Simulation summary

| crystal | space group | theory | result |
|---|---|---|---|
| SrAgGe2O6 | C2/c | r2SCAN | elastic stiffness constant C11 99.3 GPa; elastic stiffness constant C12 61.6 GPa; elastic stiffness constant C13 70.4 GPa; elastic stiffness constant C22 89.6 GPa; elastic stiffness constant C23 76.0 GPa; elastic stiffness constant C33 140 GPa |
| monoclinic barium indium oxide (BaIn2O4) | No. 11 | r2SCAN | elastic stiffness constant C11 238 GPa; elastic stiffness constant C12 62.7 GPa; elastic stiffness constant C13 61.0 GPa; elastic stiffness constant C22 167 GPa; elastic stiffness constant C23 82.5 GPa; elastic stiffness constant C33 180 GPa |
| tetragonal intermetallic SrRuIrSn2 | No. 129 | r2SCAN | elastic stiffness constant C11 145 GPa; elastic stiffness constant C12 79.6 GPa; elastic stiffness constant C13 95.2 GPa; elastic stiffness constant C33 142 GPa; elastic stiffness constant C44 27.2 GPa; elastic stiffness constant C66 36.5 GPa |
| rhombohedral yttrium scandium sulfide (Y5Sc3S8) | No. 166 | r2SCAN | elastic stiffness constant C11 164 GPa; elastic stiffness constant C12 55.6 GPa; elastic stiffness constant C13 82.3 GPa; elastic stiffness constant C33 140 GPa; elastic stiffness constant C44 80.2 GPa; elastic stiffness constant C14 -35.9 GPa |
| trigonal strontium rhodium titanium oxide (Sr4Rh2TiO9) | No. 150 | r2SCAN | elastic stiffness constant C11 186 GPa; elastic stiffness constant C12 70.8 GPa; elastic stiffness constant C13 72.3 GPa; elastic stiffness constant C33 257 GPa; elastic stiffness constant C44 47.9 GPa; elastic stiffness constant C14 6.9 GPa |
| tetragonal intermetallic SrNi4In2 | No. 140 | r2SCAN | elastic stiffness constant C11 131 GPa; elastic stiffness constant C12 61.2 GPa; elastic stiffness constant C13 61.0 GPa; elastic stiffness constant C33 150 GPa; elastic stiffness constant C44 31.9 GPa; elastic stiffness constant C66 31.8 GPa |
| triclinic MgFeVP4O14 | No. 1 | r²SCAN+U | elastic stiffness constant C11 148 GPa; elastic stiffness constant C12 48.3 GPa; elastic stiffness constant C13 44.4 GPa; elastic stiffness constant C22 134 GPa; elastic stiffness constant C23 49.9 GPa; elastic stiffness constant C33 113 GPa |
| orthorhombic holmium nickel silicide (Ho2Ni3Si5) | No. 72 | r2SCAN | elastic stiffness constant C44 99.9 GPa; elastic stiffness constant C55 84.9 GPa; elastic stiffness constant C66 107 GPa |